DFT results

According to r2SCAN+rVV10, MgS2Zn (space group I-42d) has an electron mass in the lightest direction of 0.25 mₑ, an electron mass in the heaviest direction of 0.25 mₑ, an electrons' distance to the next band at their edge of 0.47 eV, an electrons' least distance to the next band, among the states near their edge of 0.42 eV, a distance from the electrons' edge to the other spin's of 0.00 eV and a hole mass in the lightest direction of 1.09 mₑ. At the r2SCAN, from the Fermi surface level, CCeFe2Ge (space group Cmcm) shows a mean plasma frequency of 0.65 eV.